Computed values

N₂O on Si(100)-(2×1) where every dimer carries one NH₂ on one atom and one H on the other, the NH₂ always on the same side of the row (molecular adsorption, coverage 0.85 nm⁻²) was studied in r2SCAN+rVV10 (remark: not checked against measurements; at best metastable, as a reacted form is lower in r2SCAN+rVV10), where its adsorption energy (negative if bound) equals -0.22 eV. EtCOOH adsorbed on hydroxylated monoclinic HfO2(-111), with 2.3 terminal OH and 2.3 bridging OH per nm² (coverage 0.76 per nm², intact) was studied in ωB97M-V//r2SCAN+rVV10 (remark: not checked against measurements; at best metastable, as a reacted form is lower in r2SCAN+rVV10), where its adsorption energy (negative if bound) equals -1.65 eV. Mo(NtBu)2(NMe2)2 adsorbed on dried amorphous SiO2, with strained, exposed Si and 1.4 free OH per nm² (molecular adsorption, coverage 0.34 nm⁻²) was studied in rev-vdW-DF2//r2SCAN+rVV10 (remark: the same calculation in r2SCAN+rVV10 missed its lab check; one small patch, and a learned potential made the glass; the surface is metastable, as it has a lower form), where its adsorption energy (negative if bound) equals -3.00 eV. Within ωB97M-V//r2SCAN+rVV10, SiH₄-adsorbed fluorinated α-Al₂O₃(0001) slab with 5.1 terminal and 5.1 bridging F per nm² (molecular adsorption, coverage 0.73 nm⁻²) (remark: not checked against measurements) is found to have an adsorption energy (negative if bound) of -0.35 eV. Within RPBE//rev-vdW-DF2, CH3NH2 adsorbed on Ni-terminated δ-Ni2Si(100) (axes b < a < c) (remark: the same calculation in rev-vdW-DF2 missed its lab check) is found to have an adsorption energy (negative if bound) of -0.86 eV and a formation energy (against CH4(g), NH3(g) and H2(g)) of 0.30 eV. cyclo[C(CH2CH3)CH2CH2CH2CH] adsorbed on Ru(10-15) was studied in optB88-vdW//rev-vdW-DF2 (remark: the same calculation in rev-vdW-DF2 missed its lab check), where its adsorption energy (negative if bound) equals -2.10 eV and its formation energy (against CH4(g) and H2(g)) equals 3.77 eV. trisilylamine adsorbed on β-Si3N4(0001) with 6.0 NH2 and 6.0 NH per nm² (molecular adsorption, coverage 0.67 nm⁻²) was studied in RPBE-D3//r2SCAN+rVV10 (remark: not checked against measurements), where its adsorption energy (negative if bound) equals -0.50 eV.